{"compound": "YPt3/Ge(111) interface", "method": "DFT-r2SCAN", "interface energy [J/m²]": -0.04}
{"compound": "R-3m SnSb2Te4(0001) on F-43m AlP(110)", "method": "r2SCAN+rVV10 with HSE06 band edges", "valence offset (film less substrate) [eV]": 0.79, "conduction offset (film less substrate) [eV]": -1.26}
{"compound": "Hg0.3125Zn0.5625Cd0.125S/Al0.25Ga0.75As0.4375P0.5Sb0.0625 on Ge(110)", "method": "HSE06 + spin-orbit coupling", "hole barrier from the first layer into the second [eV]": -0.993, "calculated first layer's gap [eV]": 1.894, "calculated second layer's gap [eV]": 1.837}
{"compound": "tetragonal AgInS2(101) with a trigonal BaZnO2(01-12) overlayer", "method": "r2SCAN+rVV10 with HSE06 band edges", "valence offset (film less substrate) [eV]": -1.19, "conduction offset (film less substrate) [eV]": 1.33}